Formula, System, Theory, Remark, "ε(+1/0) − E_VBM, a-Al2O3 [eV]", Trap level (+1/0) below EC of a-Al2O3 [eV], "ε(+1/0) − E_VBM, a-SiO2 [eV]", Trap level (+1/0) below EC of a-SiO2 [eV]
interstitial H near the interface of amorphous Al2O3 on amorphous SiO2, "0.7 Å into the amorphous SiO2 from interface 1, bonded to 1 O at charge +1, bonded to 2 Al at charge -1", HSE06, one site in one model; a metastable level; this method missed its lab check, 5.32, 0.12, 5.84, 1.63